When Rb2NaCmBr6 (space group Fm-3m) is calculated with r²SCAN+rVV10 shifted to the HSE06 gap, the onset of direct absorption at 10 per μm is 6.11 eV, the direct absorption at 589 nm is 0.00 per μm and the efficiency of an ideal solar cell 0.5 μm thick by direct absorption is 0.0 %. When Rb2Hg(CN)4 (space group Fd-3m) is calculated with r²SCAN+rVV10 shifted to the HSE06 gap, the onset of direct absorption at 10 per μm is 7.49 eV, the direct absorption at 589 nm is 0.00 per μm and the efficiency of an ideal solar cell 0.5 μm thick by direct absorption is 0.0 %. We ran r²SCAN shifted to the HSE06 gap on Ba2BiScO6 (space group Fm-3m) and found that its onset of direct absorption at 10 per μm is 4.35 eV, its direct absorption at 589 nm is 0.00 per μm and its efficiency of an ideal solar cell 0.5 μm thick by direct absorption is 0.0 %. When Fr2NaCmBr6 (space group Fm-3m) is calculated with r²SCAN+rVV10 shifted to the HSE06 gap, the onset of direct absorption at 10 per μm is 6.25 eV, the direct absorption at 589 nm is 0.00 per μm and the efficiency of an ideal solar cell 0.5 μm thick by direct absorption is 0.0 %. We ran r²SCAN+rVV10 shifted to the HSE06 gap on C20H18Br4Cl2I2N2O2 (space group P-1) and found that its onset of direct absorption at 10 per μm is 1.81 eV and its efficiency of an ideal solar cell 0.5 μm thick by direct absorption is 17.1 %. When Rb2YPuO6 (space group Fm-3m) is calculated with r²SCAN shifted to the HSE06 gap, the onset of direct absorption at 10 per μm is 3.13 eV, the direct absorption at 589 nm is 0.00 per μm and the efficiency of an ideal solar cell 0.5 μm thick by direct absorption is 3.3 %. When Ca4P6N12S (space group I-43m) is calculated with r²SCAN shifted to the HSE06 gap, the onset of direct absorption at 10 per μm is 6.09 eV, the direct absorption at 589 nm is 0.00 per μm and the efficiency of an ideal solar cell 0.5 μm thick by direct absorption is 0.0 %. We ran r²SCAN+rVV10 shifted to the HSE06 gap on elpasolite Cs2NaLuCl6 and found that its onset of direct absorption at 10 per μm is 7.16 eV, its direct absorption at 589 nm is 0.00 per μm and its efficiency of an ideal solar cell 0.5 μm thick by direct absorption is 0.0 %. When spinel ZnGa2O4 (space group Fd-3m) is calculated with r²SCAN shifted to the HSE06 gap, the onset of direct absorption at 10 per μm is 5.25 eV, the direct absorption at 589 nm is 0.00 per μm and the efficiency of an ideal solar cell 0.5 μm thick by direct absorption is 0.0 %. We ran r²SCAN shifted to the HSE06 gap on NaPaF6 (space group Fm-3m) and found that its onset of direct absorption at 10 per μm is 7.91 eV, its direct absorption at 589 nm is 0.00 per μm and its efficiency of an ideal solar cell 0.5 μm thick by direct absorption is 0.0 %. We ran r²SCAN shifted to the HSE06 gap on K4CuZn3F12 (space group Im-3m) and found that its onset of direct absorption at 10 per μm is 6.54 eV, its direct absorption at 589 nm is 0.00 per μm and its efficiency of an ideal solar cell 0.5 μm thick by direct absorption is 0.0 %. When Cs2NaPCl6 (space group Fm-3m) is calculated with r²SCAN+rVV10 shifted to the HSE06 gap, the onset of direct absorption at 10 per μm is 3.74 eV, the direct absorption at 589 nm is 0.00 per μm and the efficiency of an ideal solar cell 0.5 μm thick by direct absorption is 0.6 %. We ran r²SCAN shifted to the HSE06 gap on cubic boracite Mg3B7O13Cl and found that its onset of direct absorption at 10 per μm is 8.60 eV, its direct absorption at 589 nm is 0.00 per μm and its efficiency of an ideal solar cell 0.5 μm thick by direct absorption is 0.0 %. When Prussian blue analogue K2NiFe(CN)6 is calculated with r²SCAN shifted to the HSE06 gap, the onset of direct absorption at 10 per μm is 7.15 eV, the direct absorption at 589 nm is 0.00 per μm and the efficiency of an ideal solar cell 0.5 μm thick by direct absorption is 0.0 %. We ran r²SCAN+U shifted to the HSE06 gap on Fr2RbVF6 (space group R-3m) and found that its onset of direct absorption at 10 per μm is 7.49 eV, its direct absorption at 589 nm is 0.00 per μm and its efficiency of an ideal solar cell 0.5 μm thick by direct absorption is 0.1 %. When KNa3Pa4O12 (space group Im-3) is calculated with r²SCAN shifted to the HSE06 gap+SOC, the onset of direct absorption at 10 per μm is 5.71 eV, the direct absorption at 589 nm is 0.00 per μm and the efficiency of an ideal solar cell 0.5 μm thick by direct absorption is 0.0 %.